Computed values

According to LDA, rhombohedral KRbCr2O3 (space group R-3m, rhombohedral) (at 3 GPa) has a net magnetic moment of 0.92 μB/atom.
At the PBEsol level, trigonal EuMn2P2 (space group P-3m1, trigonal) shows a net magnetic moment of 2.07 μB/atom.
According to PBE, NiAs-type CrSb (space group P63/mmc) has a net magnetic moment of 1.35 μB/atom.
According to PBEsol, tetragonal SrBeTiPb2 (space group P4/nmm, tetragonal) (+1.5% biaxial strain in the (001) plane, other dimensions held) (remark: doubtful) has a net magnetic moment of 0.25 μB/atom.
According to r²SCAN+rVV10, InCrBr3 (space group P21/c) (-1.5% biaxial strain in the (001) plane) has a net magnetic moment of 0.80 μB/atom.
At the r²SCAN level, La3TiAl2O9 (space group Cmmm) (+1.6% biaxial strain in the (001) plane) shows a net magnetic moment of 0.07 μB/atom.
According to PBE+D2, orthorhombic MnFe2Co (space group Pmmm, orthorhombic) (remark: doubtful) has a net magnetic moment of 0.69 μB/atom.
According to PBEsol, C15 TaCo2 (space group Fd-3m, cubic) has a net magnetic moment of 0.13 μB/atom.
According to r²SCAN, RuCo (space group R-3m) (remark: not the ground state) has a net magnetic moment of 1.09 μB/atom.
According to PBE, cubic Ta3Fe2NiC (space group Fd-3m, cubic) has a net magnetic moment of 0.24 μB/atom.
According to PBE, tetragonal Pb2RuSnO6 (space group P4/mmm, tetragonal) has a net magnetic moment of 0.13 μB/atom.
At the WC level, orthorhombic Fe4Co3Ni (space group Cmmm, orthorhombic) (-0.5% biaxial strain in the (001) plane) shows a net magnetic moment of 2.07 μB/atom.
According to AM05, monoclinic H4CoO2BrCl (space group Cm, monoclinic) (spins ferromagnetic) has a net magnetic moment of 0.33 μB/atom.
At the PBEsol level, orthorhombic VNbO4 (space group Cmmm, orthorhombic) (+3% biaxial strain in the (010) plane) shows a net magnetic moment of 0.32 μB/atom.
At the LDA level, tetragonal VMnZn6 (space group P4/mmm, tetragonal) (-1.6% biaxial strain in the (001) plane) shows a net magnetic moment of 0.17 μB/atom.
According to PW91, tetragonal TiVO4 (space group I-4m2, tetragonal) (+3.6% biaxial strain in the (001) plane) has a net magnetic moment of 0.17 μB/atom.